Compound & Space group & Case & Functional & Calculated E$_g$ (direct) [eV] \\
\hline
rhombohedral Ge1 S1 Se1 Sn1 & R3m & +4.5% biaxial strain in (0001), no Poisson relaxation & DFT-HSE06 & 0.931 \\
cubic Ge1 Pt1 Zr1 & F-43m & pressurized to 3 GPa & LDA (VWN)+SOC & 1.703 \\